Calculated properties

compound & symmetry & system & functional & result \\
\hline
MgCdZn2 & I4/mmm & - & BEEF-vdW & density of states within about 0.2 eV of the Fermi level 0.351 states/eV per atom \\
tetragonal Rh2Sr2GeSi & P4mm & - & HISS & density of states within about 0.2 eV of the Fermi level 0.410 states/eV per atom \\
1T-TiS2 & - & +2.4% shear, axes [1-100] and [11-20] & GFN1-xTB (tight binding) & density of states within about 0.2 eV of the Fermi level 1.661 states/eV per atom; mean Fermi velocity 0.492 10⁵ m/s; energy relative to the unstrained cell 1.420 meV/atom; shear stress 1.093 GPa \\
hexagonal AlPtTi & P6_3/mmc & +2.4% axial strain along [11-20] at fixed cross-section & DFT (PBEsol) & density of states within about 0.2 eV of the Fermi level 0.679 states/eV per atom; energy relative to the unstrained cell 7.990 meV/atom; uniaxial stress, positive in tension 6.856 GPa \\
tetragonal PdMoHf4 & P4/mmm & - & DFT (r2SCAN) & density of states within about 0.2 eV of the Fermi level 1.173 states/eV per atom; Drude plasma energy (mean over directions) 4.445 eV; Drude plasma energy (in the basal plane) 4.865 eV; Drude plasma energy (along c) 3.457 eV; resistivity times mean free path, ρλ (mean over directions) 9.438 10⁻¹⁶ Ω m²; resistivity times mean free path, ρλ (in the basal plane) 7.772 10⁻¹⁶ Ω m² \\
trigonal MoTiSi3C5 & P3m1 & +2% (0001) biaxial strain, out-of-plane dimension fixed & LDA+SOC & density of states within about 0.2 eV of the Fermi level 0.337 states/eV per atom \\
trigonal Ga2YGe2 & P-3m1 & constrained to the YAl2Ge2 lattice & DFT (LDA) & density of states within about 0.2 eV of the Fermi level 0.359 states/eV per atom \\
tetragonal CdAlLa2 & P4/mmm & constrained to the La2InCd lattice & TM & density of states within about 0.2 eV of the Fermi level 0.860 states/eV per atom; mean Fermi velocity 2.687 10⁵ m/s \\
rhombohedral GeIn2Te4 & R3m & - & optB88-vdW & density of states within about 0.2 eV of the Fermi level 0.242 states/eV per atom \\
rhombohedral Al5N2As3 & R3m & constrained to the Al5N2P3 lattice & DFT (PBEsol) & density of states within about 0.2 eV of the Fermi level 0.125 states/eV per atom \\
orthorhombic GaZn2PdBa & Imm2 & P = 2 GPa & HSE12s & density of states within about 0.2 eV of the Fermi level 0.460 states/eV per atom \\
orthorhombic GaIn2Ca3 & Cmmm & - & r²SCAN+rVV10 & density of states within about 0.2 eV of the Fermi level 0.402 states/eV per atom \\
trigonal MoTiSi2C4 & P3m1 & P = 8 GPa & vdW-DF2 & density of states within about 0.2 eV of the Fermi level 0.247 states/eV per atom \\
orthorhombic Mo4Ti3Ta & Pmmm & - & DFT (r2SCAN) & density of states within about 0.2 eV of the Fermi level 1.466 states/eV per atom \\
yuanjiangite (SnAu) & - & [0001] axis strained uniaxially by +0.5% & GAM & density of states within about 0.2 eV of the Fermi level 0.384 states/eV per atom; mean Fermi velocity 10.71 10⁵ m/s; energy relative to the unstrained cell 0.094 meV/atom; uniaxial stress, positive in tension 0.327 GPa \\
rhombohedral GaIn3Se6 & R3 & - & DFT (PBEsol) & density of states within about 0.2 eV of the Fermi level 0.136 states/eV per atom \\